First-principles data

compound & case & theory & remark & result \\
\hline
a-SiO$_{2}$ (4.1 OH/nm²) & band of the symmetric Si-C stretch of CH3 bonded to Si (one mode per cell) at the reacting site before the step O-H* + O-SiMe2(NMe2)* → (O)2SiMe2* + HNMe2 (earlier: SiMe2(NMe2)2 binds at O-H and loses NMe2 as HNMe2), lateral cell size 1.5 nm² & GGA-PBEsol & not checked against measurements; one small patch, and a learned potential made the glass; less sure, as it couples to atoms that were held; rough, from few k-points & IR band intensity per simulation cell (sum over both field directions parallel to the surface) 140 km/mol \\
OH-terminated α-Al$_{2}$O$_{3}$(0001) with 15.3 bridging OH nm⁻² & band of the bend of OH bonded to two Al (mixed with the bend of OH bonded to two Al and Mo; the highest in wavenumber of 7 such; one mode per cell) at the reacting site before the step O-H* + (O)2MoF4* → (O)3MoF3* + HF (earlier: MoF6 binds at O-H and loses F as HF, then the grafted group loses F as HF to another O-H), lateral cell size 1.4 nm² & GGA-PBEsol & not checked against measurements & infrared band strength per cell for out-of-plane polarisation 0.8 km/mol \\